DFT results

Crystal & System & Method & Remark & Site-projected s spin magnetisation (PAW sphere) [electrons] & np↑ − np↓ within the atomic PAW sphere [electrons] & d-projected spin population within the atomic PAW sphere [electrons] \\
\hline
amorphous oxide with a metal composition of In:Ga:Zn = 1:3:2 & Ga atom (neighbours O at 1.80, 1.80 and 1.81 Å; nearest metal Zn at 2.99 Å; 1.82 Å from the defect) at an O vacancy (charge +1; the missing O was bonded to 2 In, 1 Ga and 1 Zn; nearest metals In at 1.7 Å, Ga at 1.8 Å, Zn at 2.6 Å, In at 2.6 Å and Ga at 3.7 Å) & HSE06 on r2SCAN geometries & a learned potential made the glass; this form is never the stable one in HSE06 & 0.012 & 0.039 & 0.016 \\
amorphous Ga-Zn oxide (Ga:Zn = 1:1) & Zn atom (neighbours O at 1.95, 1.96, 1.97 and 2.08 Å; nearest metal Ga at 3.09 Å; 4.89 Å from the defect) at an O vacancy (charge +1; the missing O was bonded to 1 Ga and 3 Zn; nearest metals Ga at 1.8 Å, Zn at 2.1 Å, Zn at 2.7 Å, Ga at 2.8 Å and Zn at 3.1 Å) & HSE06 on r2SCAN geometries & a learned potential made the glass; this form is never the stable one in HSE06 & 0.003 & 0.002 & 0.002 \\